Computed values

Within r2SCAN and r2SCAN+rVV10, Sr3TeSe2 (P-3m1) is found to have a low-frequency dielectric constant of 10.3.
Within r²SCAN, Y₂Mo₃O₁₂ (P4̄2₁m) is found to have a low-frequency dielectric constant of 8.2.
rhombohedral Ca₃SiO₅ (R3m) was studied in r²SCAN, where its low-frequency dielectric constant equals 9.6.
RbPt₂Se₃ (R3̄m) was studied in r2SCAN and r2SCAN+rVV10, where its low-frequency dielectric constant equals 10.5.